DFT results

According to r²SCAN, tetragonal Pd2LiH2 (I4/mmm) has an E_form of -0.28 eV/atom.

According to r²SCAN, orthorhombic Sn2InLi (P2_12_12_1) has an E_form of -0.15 eV/atom.

At the r²SCAN level, CsRb(SCN)2 (P1) shows an E_form of -0.52 eV/atom.

At the r²SCAN level, cubic Sn3Ca (Pm-3m) shows an E_form of -0.36 eV/atom. Measurements on Sn3Ca (Pm-3m) find a formation enthalpy of -180 kJ/mol.